Simulation summary

WC run on Y₂PdAuAl₄ in #38, (010) surface, 10.9 Å thick film finished: workfunction = 3.7 eV
vdW-DF2 run on AgGaOS in P21/c, (110) surface, 9.2 Å film finished: EA = 4.5 eV
r²SCAN run on Nb₅Se₄ in #87, (110) surface, 7.0 Å thick film finished: E_surf = 0.7 J m⁻²
SCAN+rVV10 run on Pt9InSn2 in P4/mmm, neutral Pt-on-Sn antisite, 24-atom cell, from the pure elements (remark: doubtful: it includes the strain energy of another functional's geometry) finished: formation energy = 2.4 eV
DSH run on Pb4S3Se in Cmmm finished: calculated largest gap near EF = 0.591 eV, calculated energy gap between occupied and unoccupied states = 0.591 eV
vdW-DF run on Ba₄Sr₃CaTe₈ in #166 (remark: doubtful: it includes the strain energy of another functional's geometry) finished: BaSrTe₂–BaCaTe₂ mixing energy (R-3m endmembers as reference) = 3.448 meV atom⁻¹
r²SCAN run on beta-Ga₂Se₃ in #9, substitutional cobalt impurity at the gallium site (site 2 of 2), 1 out of 12 finished: substitutional energy = 1.7 eV
HSE06 run on Hf₃AlN in #63, substitutional cadmium impurity at the hafnium site (14-fold site), 1 out of 18 finished: N(E) within ~0.4 eV of EF = 0.390 states/eV per atom
r2SCAN+D3(BJ) run on CaNbB4 in P6/mmm, (11-20) surface, 4.6 Å film finished: workfunction = 3.6 eV
SOGGA11 run on MgTeMoO6 in P21212 finished: strong-absorption edge at α = 10 × 10⁴ cm⁻¹ = 3.272 eV, reflectance at 589 nm = 16.37 %, refractive index at a wavelength of 589 nm = 2.359, optical extinction coefficient at a wavelength of 589 nm = 0.000, refractive index at a wavelength of 193 nm = 2.411, optical extinction coefficient at a wavelength of 193 nm = 0.990
DD-RSH-CAM run on Ca₂CrTaO₆ in #12 (remark: not the ground state) finished: calculated largest gap near EF = 5.698 eV, calculated energy gap between occupied and unoccupied states = 5.698 eV, maximum spin magnetic moment on a single atom = 2.636 Bohr magnetons
MS1 run on LaBiTe in #62, (100) surface, 12.0 Å thick film finished: workfunction = 4.4 eV
r²SCAN run on Y3Cu4Si2 in C2/m, (110) surface, 7.6 Å film finished: workfunction = 3.9 eV
r2SCAN+D3(BJ) run on BS₂ in #14, substitutional zinc impurity at the boron site (site 2 of 2), 1 out of 8 finished: substitutional energy = 1.2 eV
BEEF-vdW run on Sr₃Rh₄Bi₄ in #121 finished: N(E) within ~0.4 eV of EF = 0.746 states/eV per atom, spin polarisation near the Fermi level = 5.73 %, maximum spin magnetic moment on a single atom = 0.274 Bohr magnetons
HSE06 run on Pt₂NiCu₃, thin film exposing the (001) face, about 11 Å thick, orientation given in the ordered crystal's axes, with iron in place of the outermost copper finished: maximum spin magnetic moment on a single atom = 3.658 Bohr magnetons